DFT results

The (213) surface of NaDyW2O8 (I-4) was studied in r2SCAN, where its surface energy equals 0.8 J/m2.
Within r2SCAN, tetragonal ScMo2O6 (P4_2/mnm) is found to have a shear modulus of 94 GPa and a Young's modulus of 249 GPa.
MgHfN2 (R-3m) was studied in r2SCAN, where its static permittivity equals 43.
tetragonal YOF was studied in r²SCAN+rVV10, where its net moment equals 0.0 μB/atom.
Within r2SCAN, post-spinel NaRu2O4 is found to have an energy of formation of -1.3 eV/atom.
triclinic I3Br (P-1) was studied in r²SCAN+rVV10, where its volume equals 42 Å³/atom.
Within the study of a defect (r²SCAN, along one configuration coordinate), Ni on Al's site in GaAl7N8 (Cm) is found to have a width of the defect's emission band at half its height, at 300 K of 0.55 eV and a defect's Huang-Rhys factor of 7.2.
Within G0W0 from r²SCAN, with the vacuum from r²SCAN, a (001) slab of orthorhombic Ca3VN3 (Cmcm) (atoms: as cut) is found to have an ionisation energy by G0W0 of 3.73 eV and an electron affinity by G0W0 of 2.06 eV.
Within HSE06, tetragonal Ba4Al2Te2S5 (P4/mbm) is found to have a calculated least direct gap of 3.59 eV and a calculated band gap with spin-orbit coupling of 3.38 eV.
Ba2LaCu3O7 (Pmmm) was studied in r2SCAN, where its energy of formation equals -2.0 eV/atom.
Within r²SCAN+rVV10, a (11-20) slab of rhombohedral MgHgSeS (R3m) is found to have an ionization energy of 5.7 eV.
The (131) surface of Zr2Ga3 (Fdd2) was studied in r2SCAN, where its surface energy equals 1.8 J/m2.
Within r2SCAN, orthorhombic MnFeAl12 (Amm2) is found to have a calculated band gap of 0.0 eV.
Within HSE06, galenobismutite (PbBi2S4) is found to have a calculated least direct gap of 1.74 eV and a calculated band gap with spin-orbit coupling of 1.04 eV.
Within HSE06, orthorhombic CaGa2S4 (Cccm) is found to have a calculated least direct gap of 3.93 eV. Experimentally, CaGa2S4 (orthorhombic, Fddd) has a band gap of 4.2 eV.
orthorhombic TiAsTe (Immm) was studied in r²SCAN+rVV10, where its density equals 6.92 g/cm³, its energy above competing phases equals -14 meV/atom, its cohesive energy equals 4.29 eV/atom and its states at Fermi level equals 0.11 per eV per atom.
monoclinic Cu2NiO4 (C2/c) was studied in r2SCAN, where its shear modulus equals 63 GPa and its Young's modulus equals 168 GPa.
Within r2SCAN, rhombohedral SnSb3 (R-3m) is found to have a volume of 31 Å³/atom.
Within r2SCAN, orthorhombic Pt3Sn2 (Pnma) is found to have a volume of 19 Å³/atom.
Within r2SCAN, a (11-2) slab of monoclinic Cu7Au3 (C2/m) is found to have a work function of 4.9 eV.
Within r²SCANh, rhombohedral AgPb15Zr16O48 (R3) is found to have a density of 7.91 g/cm³ and an energy above competing phases of 63 meV/atom.
trigonal Al35SiAs36 (P-3m1) was studied in PBEsol, where its shear modulus equals 40 GPa and its Young's modulus equals 104 GPa.
Within r2SCAN, Zn2In2O5 (R3m) is found to have an energy of formation of -1.7 eV/atom.
Within r²SCAN+rVV10, Ca2IrB (R3m) is found to have an energy of formation of -0.4 eV/atom.